First-principles data

According to LAK, rock-salt CeS (remark: in its own antiferromagnetic order) has a net magnetic moment μ of 0.00 μB per atom.

At the PBE+D3 level, TiAl3-type TaPd3 shows a net magnetic moment μ of 0.00 μB per atom.